{"compound": "N2O adsorbed on Ru(0001) precovered with 1.3 hfac per nm²", "system": "1.59 nm² cell, hfac: hexafluoroacetylacetonate", "method": "rev-vdW-DF2", "remark": "this method missed its lab check on clean surfaces; an adsorbed state may be short-lived; the clean surface's cell may differ in width", "change in adsorption energy relative to the clean surface (positive = weaker binding) [eV]": 0.05}
{"compound": "H adatom on the Rh(111) surface with an initial H areal density of 12.7 nm⁻²", "system": "A = 1.57 nm²", "method": "r2SCAN+rVV10//rev-vdW-DF2", "remark": "the same calculation in rev-vdW-DF2 missed its lab check on clean surfaces; the slab's lower magnetic state isn't used; the clean surface's cell may differ in width", "change in adsorption energy relative to the clean surface (positive = weaker binding) [eV]": 0.05}
{"compound": "Ir(MeCp)(cod) adsorbed on Ir(111) precovered with 1.2 (MeCp) per nm²", "system": "1.61 nm² cell, cod: 1,5-cyclooctadiene", "method": "r2SCAN+rVV10//rev-vdW-DF2", "remark": "the same calculation in rev-vdW-DF2 missed its lab check on clean surfaces; it binds differently on the clean surface", "change in adsorption energy relative to the clean surface (positive = weaker binding) [eV]": 0.22}
{"compound": "Mo(PhEt)2 adsorbed on Mo(110) precovered with 9.1 NH per nm²", "system": "1.75 nm² cell, PhEt: ethylbenzene", "method": "rev-vdW-DF2", "remark": "this method missed its lab check on clean surfaces; the program warned about an electronic state; it binds differently on the clean surface", "change in adsorption energy relative to the clean surface (positive = weaker binding) [eV]": 1.34}
{"compound": "Ni(CH2CHCH2)Cp adsorbed on Al/Ni-terminated NiAl(110) precovered with 0.6 Ni(Cp) per nm²", "system": "A = 1.64 nm²", "method": "optB88-vdW//rev-vdW-DF2", "remark": "the same calculation in rev-vdW-DF2 missed its lab check on clean surfaces; the clean surface's cell may differ in width", "change in adsorption energy relative to the clean surface (positive = weaker binding) [eV]": -0.18}
{"compound": "HCl adsorbed on Si-terminated CoSi2(111) precovered with 2.0 Co(Cp) per nm²", "system": "A = 1.49 nm²", "method": "optB88-vdW//rev-vdW-DF2", "remark": "the same calculation in rev-vdW-DF2 missed its lab check on clean surfaces; the clean surface's cell may differ in width", "change in adsorption energy relative to the clean surface (positive = weaker binding) [eV]": -0.40}
{"compound": "N(CH3)2 on the Si-precovered (14.5 atoms nm⁻²), Si-terminated tetragonal MoSi2(112) surface", "system": "A = 1.65 nm²", "method": "RPBE//rev-vdW-DF2", "remark": "the same calculation in rev-vdW-DF2 missed its lab check on clean surfaces; the surface itself rearranges; the search may have missed a lower arrangement of the layer; the clean surface's cell may differ in width", "change in adsorption energy relative to the clean surface (positive = weaker binding) [eV]": 0.12}
{"compound": "Co(tmeda)Cl2 adsorbed on Co/Si-terminated CoSi(100) precovered with 16.6 Si per nm²", "system": "1.56 nm² cell, tmeda: tetramethylethylenediamine", "method": "optB88-vdW//rev-vdW-DF2", "remark": "the same calculation in rev-vdW-DF2 missed its lab check on clean surfaces; the surface itself rearranges; the layer rearranges into a lower form than its reference; an adsorbed state may be short-lived; it binds differently on the clean surface", "change in adsorption energy relative to the clean surface (positive = weaker binding) [eV]": 0.61}
{"compound": "HCl* on Ni/Si-terminated NiSi(111) precovered with 10.4 O*/nm²", "system": "A = 1.16 nm²", "method": "rev-vdW-DF2", "remark": "this method missed its lab check on clean surfaces; the surface itself rearranges; the layer rearranges into a lower form than its reference; the layer has a lower arrangement that the search missed; the search may have missed a lower arrangement of the layer; may include a further rebuilding of the surface; it binds differently on the clean surface", "change in adsorption energy relative to the clean surface (positive = weaker binding) [eV]": -0.04}
{"compound": "HCl(ads) on θ-CuAl2(001) (Al-term., 13.7 O/nm² preadsorbed)", "system": "A = 1.46 nm²", "method": "rev-vdW-DF2", "remark": "this method missed its lab check on clean surfaces; the surface itself rearranges; the layer rearranges into a lower form than its reference; an adsorbed state may be short-lived; the layer has a lower arrangement that the search missed; may include a further rebuilding of the surface; it binds differently on the clean surface", "change in adsorption energy relative to the clean surface (positive = weaker binding) [eV]": 0.32}
{"compound": "TiI4/C54-TiSi2(111) (Si termination, Cl precoverage 10.3 nm⁻²)", "system": "A = 1.36 nm²", "method": "r2SCAN+rVV10//rev-vdW-DF2", "remark": "the same calculation in rev-vdW-DF2 missed its lab check on clean surfaces; the surface itself rearranges; the layer rearranges into a lower form than its reference; it may split as it lands; an adsorbed state may be short-lived; the layer has a lower arrangement that the search missed; may include a further rebuilding of the surface; it binds differently on the clean surface", "change in adsorption energy relative to the clean surface (positive = weaker binding) [eV]": 0.83}